## non-crystalline InGaZnO4, Ga atom (bonded to 4 O; 3.64 Å from the defect) at an O vacancy (charge 0; the missing O was bonded to 1 In and 3 Ga; nearest metals Ga at 1.8 Å, Ga at 2.3 Å, Ga at 2.3 Å, In at 2.4 Å and Ga at 3.6 Å)
r2SCAN results
remark: not checked against measurements; a learned potential made the glass; it may ionize in a larger cell; with the core hole its sign may differ
ΔE_B(Ga 1s, initial state) with respect to the pristine-film Ga average: 0.12 eV
initial-state chemical shift of the Ga 1s XPS binding energy from the same atom's defect-free value: -0.05 eV